DFT results

Pr$_{7}$Pt$_{3}$ [P6$_{3}$mc] by r2SCAN -> praseodymium 5d occupation number per atom 2.2, occupied Pr 5d band centre relative to E$_{F}$ -1.63 eV, platinum 5d occupation number per atom 8.9, occupied Pt 5d band centre relative to E$_{F}$ -3.55 eV
Tm$_{2}$In [P6$_{3}$/mmc] by r2SCAN (remark: metallic, and in good metals electrons carry most of the heat) -> K/G 1.89, longitudinal elastic wave velocity (v$_{l}$) 3.35 km s⁻¹, transverse acoustic velocity 1.86 km s⁻¹, Debye velocity 2.08 km s⁻¹, Debye temp. 207 K, minimum lattice thermal conductivity 0.44 W/(m·K)
PbTh(AsO4)2 [C2/m] by HSE06 -> calculated minimum direct band gap 5.61 eV, calculated band-gap energy (incl. SOC) 5.10 eV, calculated SOC-corrected minimum direct gap 5.16 eV
Ca$_{2}$EuBi$_{2}$ [P$\bar{3}$m1] by r2SCAN+rVV10 -> energy above the convex hull 32 meV per atom, atomization energy per atom 3.43 eV/atom, calculated density 5.91 g/cm3, formation energy per atom including spin-orbit coupling -1.025 eV/atom